Computed values

We ran r2SCAN+rVV10 on the band of the Si-O stretch of OH bonded to Si (mixed with the motion of the slab's own bonds; one mode per cell) at the reacting site after the step O-H* + InMe3 → O-InMe2* + CH4 on low-cristobalite SiO2(101) (single-silanol coverage: 4.9 nm⁻²) (1.6 nm² supercell) (remark: such values missed their lab check in r2SCAN+rVV10; the product may have lower forms) and found that its harmonic wavenumber is 926 cm-1 and its harmonic wavenumber with D in place of H is 928 cm-1.

When a pair made of carbon on the oxygen site and hydrogen in an interstitial position in bixbyite indium oxide (charge +1, C1 symmetry, local vibrational mode: the highest of 6, mainly a stretch of C-H) is calculated with RPBE at r2SCAN's lattice, the harmonic wavenumber is 2837 cm-1.

We ran rev-vdW-DF2 on the band of the Ge-Cl stretch of Cl bonded to Ge (one mode per cell) at the reacting site before the step GeH4(g) + Cl* → GeH3* + HCl(g) (at a surface Ge atom next to Si) on chlorine-terminated Si(001) 2×1 surface (2.4 nm² supercell) and found that its harmonic wavenumber is 383 cm-1.

We ran rev-vdW-DF2 on the band of the rock of CH3 bonded to N (mixed with the rock of CH3 bonded to C; the lower in wavenumber of 2 such; 5 modes per cell) at the reacting site after the step N-H* + Hf(NEtMe)4 → N-Hf(NEtMe)3* + HNEtMe on β-Si3N4(0001) with 6.0 NH2 and 6.0 NH per nm² (1.5 nm² cell) (remark: such values missed their lab check in r2SCAN+rVV10; the product may have lower forms) and found that its harmonic wavenumber (intensity-weighted mean) is 1081 cm-1.